Calculated properties

P2O2F4 (P1) by r2SCAN+D4 -> magnetization M 0.0 μ_B/atom
orthorhombic MoBeZn2N4 (No. 31) by DFT-HSE06 -> magnetization M 0.0 μ_B/atom
monoclinic V2LiNaO6 (No. 15) by r2SCAN+U -> magnetization M 0.0 μ_B/atom
CsAuS (Cmcm) by DFT-PBE -> magnetization M 0.0 μ_B/atom